DFT results

Compound, Symmetry, Case, Theory, Remark, Result
aqueous equilibrium [Ce(OH)(H2O)7]³⁺ ⇌ [CeO(H2O)6]²⁺ + H2O + H⁺, -, -, ωB97M-V/C-PCM//B3LYP-D4 with no outer waters and a literature proton hydration energy, the same calculation in ωB97M-V/SMD missed its lab check, −log₁₀ K_a (T = 25 °C) -12.0
"2×1-reconstructed silicon (100) surface with each dimer capped by one NH2 and one H, every NH2 at the same end along the row", -, "reaction N-H* + Si2Cl6 → N-Si(SiCl3)Cl2* + HCl (first ligand exchange; SiCl3 = trichlorosilyl), calculated in a cell of 1.18 square nanometers", r2SCAN+rVV10, "its k-points omit Γ, so the gap may be too wide", "E_LUMO − E_vac of the slab after reaction, with any gaseous byproduct removed -3.43 eV"
InGaZnO4, P2/m, "Ga on Zn's site next to interstitial O, Ga and Zn ordered in rows, charge -1, on the O site with 2 Ga at 1.89 to 1.90 Å and 2 Zn at 1.99 to 2.34 Å, atom: Zn with 6 O at 1.99 to 2.25 Å, 2.0 Å from the defect", HSE06 ΔSCF on r2SCAN geometries, "such values missed their lab check, which had only other elements", ΔE_B(Zn 2p) relative to the perfect crystal -0.77 eV
"monoclinic ZrO2, space group P21/c, doped with gadolinium (6.25% of cation sites) and containing 1.56% compensating oxygen vacancies", -, "no applied stress, one SQS realization with cell contents Zr30Gd2O63", PBEsol, not checked against measurements, "pseudocubic lattice parameter, shortest axis 5.168 Å; second-longest pseudocubic lattice parameter 5.218 Å; long-axis lattice parameter of the pseudocubic cell 5.327 Å"